At the rev-vdW-DF2 level, a substitutional H atom in the topmost atomic layer of the stepped Rh(211) surface (vacancy formation included, H at the side of the vacancy) shows a H height above the topmost atoms of the clean surface of 0.33 Å, a distance of H from the ideal lattice position of 1.73 Å, a nearest H–Rh separation of 1.76 Å, a Bader charge of the hydrogen atom of -0.14 e and a maximum host-atom displacement of 0.09 Å.

According to rev-vdW-DF2, the transition state for diffusion of H into the Mo/Si-terminated tetragonal MoSi2(110) surface (the least strongly bound of 9.3 H/nm² adsorbed atoms (5 per cell), the others staying on the surface, on the path between its preferred site in the top 2.15 Å and its preferred site 2.15 to 4.3 Å below the surface) has a H height above the topmost atoms of the clean surface of -2.25 Å, a nearest H–Si separation of 1.62 Å, a nearest H–Mo separation of 1.71 Å, a shortest distance from this hydrogen atom to another hydrogen atom of the layer of 3.71 Å and a Bader charge of the hydrogen atom of -0.71 e.